Computed values

r²SCAN gives an O atom (bonded to 3 In and 1 Ga; 2.63 Å from the defect) at an O vacancy holding one H (charge -1; as H on metal; the missing O was bonded to 3 In; nearest metals In at 2.0 Å, In at 2.2 Å, In at 2.3 Å, Ga at 3.2 Å and Zn at 3.6 Å) in amorphous InGaZnO4 of low density (4.75 g/cm³) (remark: such values missed their lab check; a learned potential made the glass; it may ionize in a larger cell; metals trap two of the electrons, and in HSE06 such forms are almost never as stable as charge +1) an oxygen-17 quadrupolar coupling C_Q of 0.95 MHz and an asymmetry ηQ of the quadrupole coupling tensor of 0.79.